First-principles data

β-SiC, Co_{C}, +2 charge state, spin 1/2, Co relaxed to an interstitial-like position next to its vacated site
functional: HSE06 (partly with r²SCAN force constants) + T-matrix
remark: not checked against measurements; the defect's scattering is probably a little low; a charged defect's resonance can depend on the cell's size; leaves out scattering by the defect's spin or reorientation; from a small supercell, whose images affect the defect strongly; rough, as a distortion around the defect is nearly unstable
lowest resonant phonon-scattering frequency (sharp or broad, from the scattering phase shifts): 2.8 THz